Calculated properties

formula; space group; case; theory; remark; mean electronic relative permittivity; long-wavelength refractive index (mean over directions)
orthorhombic TlKS₃; Cmc2₁; +1.12% [001]/[010] shear strain; DFT (r2SCAN); doubtful; 5.896; 2.428
rhombohedral Mg₇S₂Se₃Te₂; R3m; -1% biaxial strain parallel to (0001); DFT (PBEsol); doubtful; 4.956; 2.226
monoclinic RbIBr; C2/m; -; DFT (r2SCAN); -; 3.283; 1.812
tetragonal In₂MgGeN₄; I4̄; -; DFT (PBEsol); doubtful; 7.002; 2.646
monoclinic Al₃In₄P₆As; Cm; lattice parameters set to In₄Al₃P₆Sb values; r2SCAN+D3(BJ)-ATM; -; 8.896; 2.983
tetragonal Pb₄GeTe₅; I4/mmm; -; DFT (PBEsol); doubtful; 36.09; 6.008
Ba4SiGe3O12; P1; -; DFT (r2SCAN); -; 3.014; 1.736
orthorhombic Ca₄NPSe; Cmcm; -; DFT (PBEsol); doubtful; 7.525; 2.743
monoclinic CaGe₄O₉; C2; -0.5% biaxial strain parallel to (010); r2SCAN+D3(BJ)-ATM; -; 3.272; 1.809
monoclinic AlGe₃C₃N; Pm; -; AK13; -; 6.465; 2.543
tetragonal MgSr₂BN₃; P4/mmm; -; DFT (PBEsol); doubtful; 6.870; 2.621
monoclinic TeSe₃O₁₂; P2; -; DFT (PBEsol); doubtful; 5.052; 2.248